Crystal, Symmetry, Case, Functional, Heat of formation [eV atom⁻¹], experimental value
CoHf2O5, "Cmc2_1, #36", -, r2SCAN+U, -3.09, -
Li16Ba3Te11, "R-3m, #166", -, r2SCAN+rVV10, -1.36, -
Th3SeS2, "Immm, #71", -, DFT-r2SCAN, -1.93, -
Ru2VO6, "P2_1, #4", -, r2SCAN+U, -1.67, -
Cd5MnO4(OH)7F2, "P3m1, #156", -, r2SCAN+rVV10, -1.30, -
Rb3Ag3Bi2, "R-3m, #166", -, DFT-r2SCAN, -0.33, -
Mn2NbO6, P42nm, -, r2SCAN+U, -2.32, -
Hf2Al5Ge, "P-4m2, #115", -, DFT-r2SCAN, -0.42, -
Ag2SiO5, "P1, #1", -, DFT-r2SCAN, -1.16, -
InGaS, "P3m1, #156", -, r2SCAN+rVV10, -0.39, -
chromium trioxide, "Ama2, #40", -, r2SCAN+U+rVV10, -1.45, formation enthalpy = -585.8 kJ/mol (298 K)
NbCo2, "P4/mmm, #123", -, r2SCAN+rVV10, -0.02, NbCo2 (Fd-3m): formation enthalpy = -13.7 kcal/mol (298 K)
ZrFe2Si2, "I4/mmm, #139", -, DFT-PBEsol, -0.73, -
Sc2W, "I4/mcm, #140", -, DFT-r2SCAN, 0.29, -
Ga2Ge7, P21/m, -, DFT-r2SCAN, 0.04, -
Mg4V4Cr5Cu4Zn3Sn4, "C2/m, #12", -, DFT-r2SCAN, -0.03, -
GeSiN2S, "C2, #5", -, r2SCAN+rVV10, -0.74, -
Ti4PbSiC2, "P-6m2, #187", -, DFT-r2SCAN, -0.75, -
Ba8Y4CuW3O24, I4/mmm, -, r2SCAN+U, -3.08, -
PtGeO4, "Cmmm, #65", spin-paired calculation, DFT-r2SCAN, -1.20, -
K3DyF6, P3m1, -, DFT-r2SCAN, -3.47, -
Fe7Al8, "C222_1, #20", -, DFT-r2SCAN, -0.22, -
tribarium diantimonide, "Pnma, #62", -, r2SCAN+rVV10, -1.30, Ba3Sb2 (phase not stated): formation enthalpy = -175 kcal/mol (298 K)
cubic pyrochlore thulium pyrogermanate, -, -, DFT-r2SCAN, -2.90, -